DFT results

DFT (r2SCAN) predicts that Si7C (P-4m2) ((110) in-plane biaxial strain of -0.8%) has a D(E) averaged from about 0.2 eV below to about 0.2 eV above EF of 0.026 states/eV per atom, an energy difference ΔE with respect to the unstrained lattice of 1.520 meV atom⁻¹ and an average in-plane stress (tensile positive) of -1.769 GPa.
rSCAN predicts that Ca2MgTeO6 (C2/m) has a mh* (harmonic average over directions) of 1.805 m_e.
HSE06+D3(BJ) predicts that Sc4Se3SCl4 (Fmm2) ((001) in-plane biaxial strain of -2%) (remark: without LO-TO splitting) has a highest-frequency Γ mode without LO–TO splitting of 354 cm-1.
r2SCAN+rVV10 gives Ti2S2SeTe (P3m1) a D(E) averaged from about 0.2 eV below to about 0.2 eV above EF of 0.289 states/eV per atom.
DFT (r2SCAN) predicts that Al2PAs (R-3m) has a lowest zone-center optical phonon frequency (negative if imaginary) of 84.51 cm-1.
hybrid DFT (HSE06) predicts that Cs2MoO2S2 (C2/c) has a cell parameter a of 12.34 Å, a b-axis length of 7.718 Å, a lattice parameter c of 10.71 Å, a mass per unit volume of 3.559 g/cm^3, an average nearest-neighbor distance of 2.269 Å and a conventional unit-cell parameter β of 123.1 °.
DFT (r2SCAN) predicts that Ti2HfMo2 (R-3m) (keeping the Ti2TaMo2 lattice) has an average nearest-neighbor distance of 2.634 Å and a mean distance d_avg of the 14 nearest atoms from the Hf site of 2.964 Å.
HSEsol predicts that CaTaO3 (Imma) has a calculated electronic band gap of 0.0 eV.